{"compound": "BaRu2O6", "space_group": "Pbam", "system": "(100) surface, 6.0 Å film", "method": "GGA-PBEsol", "D(E) averaged from about 0.2 eV below to about 0.2 eV above E_F [states/eV per atom]": 0.556}
{"compound": "rhombohedral AlPtCaBa", "space_group": "R3m, No. 160", "system": "potassium-on-barium substitution, 1-in-7 replacement", "method": "HSE", "substitution energy [eV]": 0.7}
{"compound": "(11-20)-oriented rhombohedral PdIr2Fe surface", "space_group": "R-3m, No. 166", "system": "6.7 Å slab", "method": "HSE", "magnetic moment [Bohr magnetons per atom]": 1.1}
{"compound": "perovskite GaYO3", "space_group": "Pnma, No. 62", "method": "LAK", "remark": "doubtful: it includes the strain energy of another functional's geometry", "ΔE_f [eV atom⁻¹]": -3.1}